{"formula": "matlockite ClFPb", "case": "biaxial ε_∥ = -1.5%, (001) plane", "xc": "GLLB-SC", "reciprocal of the direction-averaged inverse hole effective mass [mₑ]": 1.001}
{"formula": "AlGa4N6Sc", "sg": "Cm, #8", "case": "-2.4% strain applied along the [001] axis", "xc": "DFT (r2SCAN)", "average volume per atom [A^3/atom]": 11.6}
{"formula": "Cd4S2TeSe", "sg": "P4mm", "xc": "optB88-vdW", "Fermi-level density of states [states/eV per atom]": 0.125}
{"formula": "FeSi", "sg": "P63/mmc", "xc": "RPBE", "calculated bandgap [eV]": 0.00, "experiment": "FeSi (P213): band gap = 0.04 eV (approximate, correlated semiconductor, low-temperature gap)"}
{"formula": "bismuth orthotantalate", "sg": "I4_1/amd, #141", "xc": "TPSS", "calculated bandgap [eV]": 2.99, "experiment": "BiTaO4 (phase not stated): band gap = 2.6 eV"}
{"formula": "AlPdYZn", "sg": "F-43m, #216", "xc": "DFT (r2SCAN)", "electronic DOS in a window of about ±0.2 eV centered on the Fermi energy [states/eV per atom]": 0.384, "average Fermi velocity [10⁵ m/s]": 6.331}
{"formula": "Cl6KRbTi", "sg": "F-43m, #216", "case": "+0.5% strain applied along the [001] axis", "xc": "GW (G0W0@PBEsol)", "calculated lowest direct band-gap energy E_dir [eV]": 4.705}
{"formula": "NbSSe", "case": "two-dimensional (2D) nanosheet, in-plane uniaxial ε = +4.5%, ⊥ shortest lattice translation", "xc": "GFN1-xTB (tight binding)", "calculated bandgap [eV]": 0.00}
{"formula": "BaFe2I2P2", "sg": "Immm, #71", "xc": "DFT (r2SCAN)", "remark": "doubtful: it includes the strain energy of another functional's geometry", "formation energy per atom [eV/atom]": -0.42}
{"formula": "MoNbSi4", "sg": "Cmmm, #65", "xc": "WC", "average volume per atom [A^3/atom]": 14.0}
{"formula": "Ba2NbO6Ti", "sg": "P4/mmm, #123", "xc": "MACE-MPA-0 (machine-learned potential)", "Hill-averaged shear modulus G_H [GPa]": 87.57, "isotropic Young's modulus in the Voigt–Reuss–Hill (VRH) scheme [GPa]": 221.8, "c11 [GPa]": 285.7, "c12 [GPa]": 96.86, "c13 [GPa]": 98.73, "c33 [GPa]": 263.4}
{"formula": "CoAgCu", "sg": "P3m1", "case": "+3% shear strain between [11-20] and [0001]", "xc": "DFT-PBEsol", "electronic DOS in a window of about ±0.4 eV centered on the Fermi energy [states/eV per atom]": 0.847, "largest on-site spin moment [μ_B]": 1.640, "strain-induced change in total energy [meV/atom]": 1.761, "shearing stress [GPa]": 1.433}
{"formula": "Ca2Cd3Si", "sg": "R-3m, #166", "xc": "DFT-PBE", "mass per unit volume [g cm⁻³]": 5.114, "avg. NN distance r_NN [Å]": 3.085, "cell length a [Å]": 5.809, "unit-cell parameter c [Å]": 14.85, "⟨d_NN⟩ (Cd site, 6-fold coordination) [Å]": 2.933}
{"formula": "AlCoPt", "sg": "P3m1, #156", "xc": "DFT-PBE", "average volume per atom [A^3/atom]": 13.6}
{"formula": "O4TaW", "sg": "Cmmm, #65", "xc": "DFT-PBE", "average volume per atom [A^3/atom]": 11.7}
{"formula": "HfSi4Ti2Zr", "sg": "Pm, #6", "xc": "DFT-PBE", "cell length a [Å]": 5.163, "cell parameter along the b axis [Å]": 3.718, "unit-cell parameter c [Å]": 6.783, "mass per unit volume [g cm⁻³]": 6.095, "avg. NN distance r_NN [Å]": 2.544, "∠(a, c) of the conventional cell [degrees]": 91.07}
{"formula": "half-Heusler LiMgP", "sg": "F-43m", "case": "+1% uniaxial strain along [110], other dimensions held", "xc": "DFT-PBEsol", "strain-induced change in total energy [meV/atom]": 0.549, "σ_uniaxial (tensile > 0) [GPa]": 1.113}
{"formula": "Li3PS2Se2", "sg": "Fmm2, #42", "case": "-3% strain applied along the [001] axis", "xc": "DFT-PBE", "reciprocal of the direction-averaged inverse hole effective mass [mₑ]": 1.212, "strain-induced change in total energy [meV/atom]": 0.595, "σ_uniaxial (tensile > 0) [GPa]": -0.316}
{"formula": "GePb2S3", "sg": "P-3m1, #164", "case": "biaxial ε_∥ = +2.4%, (0001) plane", "xc": "DFT-PBE", "strain-induced change in total energy [meV/atom]": 7.386, "mean in-plane normal stress in the tension-positive convention [GPa]": 1.979}
{"formula": "HfO8Si3", "sg": "P2, #3", "case": "biaxial ε_∥ = -1.5%, (001) plane", "xc": "DFT (LDA)", "electron effective mass [mₑ]": 0.87}
{"formula": "SnGeSe2", "sg": "Pmn21", "xc": "rev-vdW-DF2", "average volume per atom [A^3/atom]": 25.3}
{"formula": "HgPb2S2Se", "sg": "P3m1, #156", "xc": "PET-MAD-S 1.6 (machine-learned potential)", "c11 [GPa]": 53.82, "c12 [GPa]": 74.00, "c13 [GPa]": 43.79, "c33 [GPa]": 81.21, "c44 [GPa]": -20.06}
{"formula": "NiGe2", "sg": "Cmce", "xc": "revTPSS", "electronic DOS in a window of about ±0.4 eV centered on the Fermi energy [states/eV per atom]": 0.373}
{"formula": "ordered In0.5Ga0.5N", "sg": "P3m1, #156", "case": "biaxially strained by +1.5% in the (10-10) plane, cell otherwise fixed", "xc": "DFT-PBEsol", "strain-induced change in total energy [meV/atom]": 6.364, "mean in-plane normal stress in the tension-positive convention [GPa]": 5.340}